## monoclinic YScSi$_2$O$_7$ (C2), in the YLuSi$_2$O$_7$ lattice
r2SCAN results
calculated energy gap: 5.12 eV

## trigonal ordered WS$_{0.25}$Se$_{1.75}$ (P3m1)
HSE06@PBE results
calculated energy gap: 1.15 eV

## PbSnO2 (R3m)
PBE results
calculated energy gap: 1.11 eV

## monoclinic TaMoTe$_4$ (Pm)
LDA results
calculated energy gap: 0.00 eV

## W2S3Se (P3m1)
GW (G₀W₀@PBE) results
remark: doubtful
calculated energy gap: 1.29 eV

## tetragonal ordered AlAs$_{0.5}$Sb$_{0.5}$ (P-4m2)
HSE06 results
calculated energy gap: 1.39 eV

## ScTaB2 (Pmn21), +0.75% uniaxial strain along [010]
LDA results
calculated energy gap: 0.00 eV

## tetragonal BaPbZr$_2$O$_6$ (I-42m)
RPBE results
calculated energy gap: 3.42 eV

## Hf4S7Se (P3m1), -0.75% biaxial strain in the (0001) plane
r2SCAN+rVV10 results
calculated energy gap: 1.18 eV

## YGe2TaO6 (P4/mmm), at 12 GPa
RPBE results
calculated energy gap: 0.82 eV

## wurtzite GaN (P63mc)
HSE06 results
calculated energy gap: 3.24 eV
experiment: band gap = 3.39 eV (2H, direct)

## hexagonal Cu$_7$Al$_2$Ga$_2$ (P-6m2), uniaxially strained by +1% along [1-100]
PBE results
calculated energy gap: 0.00 eV

## orthorhombic SrMnTiSe$_4$ (Imma)
PBEsol results
calculated energy gap: 0.00 eV

## Mn2HgSeTe2 (P3m1), on the lattice of Zn2HgSeTe2
PBEsol results
calculated energy gap: 0.00 eV

## tetragonal Ba$_2$TiSnO$_6$ (P4/mmm), (001) plane strained biaxially by -1.5%
AM05 results
calculated energy gap: 1.90 eV

## cubic Li$_2$TaNbO$_6$ (Fm-3m), under 10 GPa
HSE06@PBE results
calculated energy gap: 3.93 eV